Calculations on ThZn2 (P6/mmm) with r2SCAN+rVV10 yield a calculated density of 9.52 g/cm³, a signed distance to the hull of all other phases (positive above) of 19 meV per atom, a cohesion energy of 3.53 eV/atom and a total DOS at the Fermi energy of 1.02 per eV per atom. Calculations on Dy2Ru2Be (Immm) with DFT (r2SCAN) yield a calculated density of 9.96 g/cm³, a signed distance to the hull of all other phases (positive above) of 1 meV per atom and a total DOS at the Fermi energy of 0.33 per eV per atom. With the study of adsorption in HSE06 (starting from r2SCAN's structures), we obtain for the (0 1 0) face of SrCu4Ag (Cmmm) an energy of sulfur adsorption with the Heyd–Scuseria–Ernzerhof (HSE06) functional of -1.896 eV. With DFT (r2SCAN), we obtain for a neutral O vacancy defect in Ti5Nb2O14 (P4_2/mnm) a change in net magnetic moment per vacancy of 0.24 μB. Calculations on SrCa3Pt (Cmmm) with DFT (r2SCAN) yield a total magnetic moment per atom of 0.00 Bohr magnetons per atom. With r2SCANh, we obtain for ordered Zn2Hf0.875Zr0.125O4 (C2/m) a total magnetic moment per atom of 0.00 Bohr magnetons per atom. Calculations on dolomite (CaMg(CO3)2) with r2SCAN+U yield a calculated density of 2.88 g/cm³ and a signed distance to the hull of all other phases (positive above) of -6 meV per atom. In experiments on it, the density is 2.8 g/cm³ (dolomite). With DFT (r2SCAN), we obtain for the (010) surface of MgVSi2O6 (C2/c) (remark: on (010), next to V) a r2SCAN energy of CH4 fragments coadsorbed on neighboring sites of 0.97 eV. With hybrid DFT (HSE06), we obtain for tetragonal CaWO4 a calculated direct band gap of 5.66 eV. Calculations on the (1 0 3) face of Fe3Ir8 (C2/m) with DFT (r2SCAN) yield an E_surf of 2.81 J m⁻². With DFT (r2SCAN), we obtain for AlGeO3 (P-31m) an average sound velocity v_m of 4.63 km s⁻¹, a max. P-wave velocity V_P over all directions of 8.99 km s⁻¹, a minimum sound velocity over all directions of 3.17 km s⁻¹, a polycrystalline acoustic impedance of 32.4 MRayl and a κ_min (Cahill, 300 K) of 1.36 W/(m·K). Calculations on Ti3Se4 (C2/m) with DFT (r2SCAN) yield a volume per atom of 20.2 Å^3/atom. Calculations on Sn3GeO5 (P2_1) with DFT (r2SCAN) (remark: no self-trapped carrier was found) yield a stabilisation energy of the self-trapped hole relative to the delocalised hole of 0.00 eV. Calculations on the (0 0 1) face of Ba2MnGe2O7 (P-42_1m) with the study of adsorption in HSE06 (starting from r2SCAN's structures) yield an adsorption energy E_ads of CO calculated with the HSE06 hybrid functional of -0.20 eV, an adsorption energy E_ads of H2O calculated with the HSE06 hybrid functional of -0.94 eV and an adsorption energy of CO relative to that of H2O at the HSE06 level of 0.74 eV. Calculations on Ag2SnCl6 (R-3) with DD-RSH-CAM with spin-orbit coupling yield an offset of the lowest direct gap above the band gap calculated with DD-RSH-CAM of 0.06 eV. Calculations on the (1 1 0) face of Co2MnAl (Fm-3m) with BEEF-vdW, on RPBE's structures yield an adsorption energy ΔE_H calculated with the BEEF-vdW functional of -0.75 eV, a CO adsorption energy (BEEF-vdW) of -2.04 eV and a BEEF-vdW adsorption energy of H relative to that of CO of 1.28 eV. With r2SCAN, against HSE06's band edges, we obtain for interstitial O in Cu2HgSiTeS3 (Cm) an acceptor level above the VBM of 1.20 eV and an energy separation between the deepest defect level and the nearest band edge of 0.01 eV. With DFT (r2SCAN), we obtain for ordered Ge0.25Si0.75O2 (Immm) a total magnetic moment per atom of 0.00 Bohr magnetons per atom. With DFT-PBEsol, we obtain for the (10-10) surface of Zr5RuSb3 (P63/mcm) an E_surf of 1.08 J m⁻². Calculations on Zr5N6 (C2/m) with r2SCAN+rVV10 yield a total magnetic moment per atom of 0.00 Bohr magnetons per atom. Calculations on the (3 1 0) face of Nb2Ir (P4_2/mnm) with r2SCAN+rVV10 yield an electron work function of 4.38 eV. Calculations on CsCOF3 (P21/c) with r2SCAN+rVV10 yield a total magnetic moment per atom of 0.00 Bohr magnetons per atom. Calculations on Ag2GeSeS2 (Cmc2_1) with hybrid DFT (HSE06) yield a calculated bandgap of 1.46 eV. Calculations on Li2AcCu9 (R-3m) with DFT (r2SCAN) yield a total magnetic moment per atom of 0.00 Bohr magnetons per atom.